Calculated properties

crystal & symmetry & system & method & result \\
\hline
Be2CaN2 & P4/mbm & start: r²SCAN & GW (G0W0 from r2SCAN) & calculated band gap 3.13 eV \\
Hf3Li2N4 & R-3m & - & DFT (r2SCAN) & bulk modulus 189 GPa \\
NbO12Y6 & R-3 & - & DFT (r2SCAN) & largest atomic moment 0.16 μB; magnetisation 0.05 T; size of the spin polarisation at Fermi level 100 %; lead of parallel spins over the best other order 15 meV per magnetic atom \\
BiLa2O2 & Cmce & - & DFT (r2SCAN) & calculated least direct gap 0.67 eV \\